DFT results

When a neutral missing Fe atom in orthorhombic iron ditelluride (24-atom cell, Te-rich growth conditions) is calculated with SevenNet-l3i5 (machine-learned potential), the formation energy is 0.25 eV.
When a neutral native In interstitial in tetragonal RbInS2 in I4/mcm (32-atom host supercell, chemical potentials taken from the elemental phases) is calculated with PBEsol, the formation energy is 3.53 eV.
We ran PBE on a neutral missing Si atom (site 1 of 3) in tetragonal GeSi7 in I-42m (32-atom cell, Ge-rich growth conditions) and found that its formation energy is 3.44 eV.
When a neutral In vacancy (site 2 of 5) in Lu2LaIn5Ga4 in Pmm2 (24-atom cell, from the pure elements) is calculated with PBEsol, the formation energy is 1.03 eV.
When a neutral missing S atom in rock-salt magnesium monosulfide in Fm-3m (32-atom cell, Mg-rich growth conditions) is calculated with PBEsol, the formation energy is 1.26 eV.
We ran rev-vdW-DF2 on a neutral Se-on-Pd antisite in PdSeS in Pca21 (24-atom cell, from the pure elements) and found that its formation energy is 1.67 eV.
We ran PBEsol on a neutral missing Al atom (next to 9 Al and 5 Ru) in tetragonal Ru2Al3 in I4/mmm (45-atom cell, Ru-rich growth conditions) (remark: doubtful) and found that its formation energy is 1.81 eV.
When a neutral missing Se atom (site 2 of 4) in trigonal Hf3SSe4Te in P3m1 (36-atom host supercell, chemical potentials taken from the elemental phases) is calculated with PET-OMAD-S (machine-learned potential) (remark: doubtful: it includes the strain energy of another functional's geometry), the formation energy is 3.45 eV.
When a neutral Al-on-In antisite in InAlO3 in R3m (35-atom cell, from the pure elements) is calculated with SevenNet-l3i5 (machine-learned potential), the formation energy is -3.07 eV.
When a neutral missing Ge atom in trigonal Pb3C2Ge in P3m1 (24-atom host supercell, chemical potentials taken from the elemental phases) is calculated with revPBE+D3(BJ), the formation energy is -1.26 eV.
We ran PBEsol on a neutral Ge-on-Si antisite (site 7 of 13) in rhombohedral GeSi13 in R3m (42-atom cell, Si-rich growth conditions) (remark: doubtful: it includes the strain energy of another functional's geometry) and found that its formation energy is -0.06 eV.
When a neutral Ga vacancy (site 2 of 4) in Ga4Te3Se in P3m1 (32-atom cell, from the pure elements) is calculated with r2SCAN+D3(BJ), the formation energy is 2.20 eV.
We ran PBEsol on a neutral Ge-on-W antisite in orthorhombic WTiSiGe in Pmm2 (32-atom host supercell, chemical potentials taken from the elemental phases) and found that its formation energy is 0.82 eV.
We ran PBE+D3(BJ) on a neutral missing S atom (next to 3 In) in rhombohedral zinc thioindate (28-atom host supercell, chemical potentials taken from the elemental phases) and found that its formation energy is 1.99 eV.
We ran PBEsol on a neutral Ge-on-Cd antisite in tetragonal CdGa2GeN4 in I-4 (32-atom host supercell, chemical potentials taken from the elemental phases) and found that its formation energy is 1.70 eV.
We ran r2SCAN on neutral interstitial C in B2 ruthenium monoaluminide (32-atom cell, Ru-rich growth conditions) and found that its formation energy is 1.17 eV.
When a neutral Te-on-Bi antisite (site 2 of 2) in trigonal PbBi4Te7 in P-3m1 (36-atom host supercell, chemical potentials taken from the elemental phases) is calculated with revPBE+D3(BJ) (remark: doubtful: it includes the strain energy of another functional's geometry), the formation energy is 1.45 eV.
When a neutral missing Sn atom (site 3 of 4) in monoclinic CaPbSn2 in P2/m (24-atom host supercell, chemical potentials taken from the elemental phases) is calculated with MACE-MPA-0 (machine-learned potential), the formation energy is 0.63 eV.
We ran r2SCAN on a neutral Al-on-B antisite in BAlAs2 in P-4m2 (32-atom cell, from the pure elements) (remark: doubtful: it includes the strain energy of another functional's geometry) and found that its formation energy is -1.93 eV.
When a neutral native Mg interstitial in tetragonal MgAg6Zn in P4/mmm (32-atom host supercell, chemical potentials taken from the elemental phases) is calculated with LDA (remark: doubtful: it includes the strain energy of another functional's geometry), the formation energy is 0.34 eV.
We ran PBEsol on a neutral missing Fe atom in L12 Pd3Fe (32-atom cell, Fe-rich growth conditions) and found that its formation energy is 1.44 eV.
When a neutral Cu-on-P antisite in LiCu2P2 in I4/mmm (25-atom cell, from the pure elements) is calculated with PBE, the formation energy is 1.21 eV.
When a neutral missing Ti atom in tetragonal TiTaNbC3 in I4mm (30-atom host supercell, chemical potentials taken from the elemental phases) is calculated with PET-OMAD-S (machine-learned potential), the formation energy is 6.23 eV.
When a neutral missing N atom in rhombohedral Ti2CN in R-3m (28-atom host supercell, chemical potentials taken from the elemental phases) is calculated with PBE, the formation energy is 2.31 eV.